DFT results

| Compound | System | Method | Remark | Result |
|---|---|---|---|---|
| (101)-oriented α-cristobalite SiO2 with 4.9 single surface silanol groups per square nanometer | etch step (*O)3Zr(OH) + HCl(g) → (*O)3ZrCl + H2O(g) (HCl replacing OH; Zr in place of the reacting Si atom), A_cell = 1.63 nm² | HSE06-D3(BJ)//r2SCAN+rVV10 with a CCSD(T) cluster correction | not checked against measurements | E(separated products) − E(separated reactants) -0.42 eV; ΔE (separated reactants → adsorbed products) -0.99 eV; desorption energy E_des of the volatile product 0.57 eV |
| clean molybdenum (110) surface | reaction SiMe3(NMe2) → SiMe3* + NMe2* (SiMe3(NMe2) = (dimethylamino)trimethylsilane), in-plane cell area 1.12 nm² | optB88-vdW//r2SCAN+rVV10 | not checked against measurements | ΔE_r for forming the adsorbed products from the non-interacting reactants -2.08 eV |
| AlH(CH3)* → Al(CH3)* + H* on the Al-terminated RuAl(100) surface | - | RPBE//rev-vdW-DF2 | this method puts whole depositions too far uphill | ΔE_r (each adsorbed species calculated separately) 0.69 eV |
| the reaction CH3CCHCCH2* → CH2CCHCCH2* + H* on Sc/Si-terminated ScSi(010) (axes c < a < b) | - | RPBE//rev-vdW-DF2 | not checked against measurements | ΔE_r (each adsorbed species calculated separately) 0.15 eV |